DFT results

When HfCl4 adsorbed on a full inhibitor layer of butylphosphonic acid (bound by BuPO3H2 + OH* → PC4H10O3* + H2O; 5.6 per nm²), less one molecule per cell, on Cu2O(100) with 5.6 bridging OH per nm² (a model of copper's native oxide) (1.43 nm² cell) is calculated with r²SCAN+rVV10 (remark: the adsorbed precursor has a lower state, perhaps behind a barrier; the reference layer relaxed to a lower form), the d_min(Cl_molecule–H_inhibitor) is 2.82 Å, the z-position of the precursor Hf relative to the top heavy atom of the undisturbed layer is 0.9 Å and the net QTAIM (Bader) charge of the adsorbed species is 0.01 e.
When MoCl5 adsorbed on a full inhibitor layer of ethanol (bound by EtOH → C2H5O* + ½ H2; 6.7 per nm²), less one molecule per cell, on W (110), bare (1.48 nm² periodic slab model) is calculated with r²SCAN+rVV10 (remark: it binds more strongly between the inhibitors; the adsorbed precursor is ionized, so this holds only at about one per cell; the reference layer relaxed to a lower form), the d_min(Cl_molecule–H_inhibitor) is 2.68 Å, the z-position of the precursor Mo relative to the top heavy atom of the undisturbed layer is 2.1 Å and the net QTAIM (Bader) charge of the adsorbed species is -0.89 e.
We ran r²SCAN+rVV10 on TiCl4 adsorbed on a full inhibitor layer of butanethiol (bound by BuSH → C4H9S* + ½ H2; 5.6 per nm²), less one molecule per cell, on bare TiN(100) (1.78 nm² cell) (remark: its electronic state is in doubt; the reference layer relaxed to a lower form) and found that its d_min(Cl_molecule–H_inhibitor) is 2.87 Å, its z-position of the precursor Ti relative to the top heavy atom of the undisturbed layer is 2.4 Å and its net QTAIM (Bader) charge of the adsorbed species is -0.21 e.
When MoCl5 adsorbed on a full inhibitor layer of 3-hexyne (bound by hexyne → C6H9* + ½ H2; 3.3 per nm²) on Mo (110), bare (1.54 nm² periodic slab model) is calculated with r²SCAN+rVV10 (remark: the adsorbed precursor is ionized, so this holds only at about one per cell), the d_min(Cl_molecule–H_inhibitor) is 2.65 Å, the z-position of the precursor Mo relative to the top heavy atom of the undisturbed layer is 2.5 Å and the net QTAIM (Bader) charge of the adsorbed species is -0.77 e.
When MoCl5 adsorbed on a full inhibitor layer of bis(dimethylamino)dimethylsilane (bound by SiMe2(NMe2)2 → SiC6H17N2* + ½ H2; 1.9 per nm²) on Ru (0001), bare (1.57 nm² periodic slab model) is calculated with r²SCAN+rVV10 (remark: the adsorbed precursor is ionized, so this holds only at about one per cell), the d_min(Cl_molecule–H_inhibitor) is 2.51 Å, the z-position of the precursor Mo relative to the top heavy atom of the undisturbed layer is 1.0 Å and the net QTAIM (Bader) charge of the adsorbed species is -0.89 e.
We ran r²SCAN+rVV10 on MoCl5 adsorbed on a full inhibitor layer of acetic acid (bound by AcOH → C2H3O2* + ½ H2; 7.2 per nm²) on Pt (111), bare (1.67 nm² periodic slab model) (remark: the adsorbed precursor is ionized, so this holds only at about one per cell) and found that its d_min(Cl_molecule–H_inhibitor) is 2.67 Å, its z-position of the precursor Mo relative to the top heavy atom of the undisturbed layer is 3.5 Å and its net QTAIM (Bader) charge of the adsorbed species is -0.72 e.
When MoCl5 adsorbed on a full inhibitor layer of butylphosphonic acid (bound by BuPO3H2 + OH* → PC4H10O3* + H2O; 4.7 per nm²) on amorphous Ta2O5 with 4.7 OH per nm² (1.27 nm² cell) is calculated with r²SCAN+rVV10 (remark: one patch of a glass that a learned potential made; the slab has a lower form), the d_min(Cl_molecule–H_inhibitor) is 2.75 Å, the z-position of the precursor Mo relative to the top heavy atom of the undisturbed layer is 0.7 Å and the net QTAIM (Bader) charge of the adsorbed species is 0.00 e.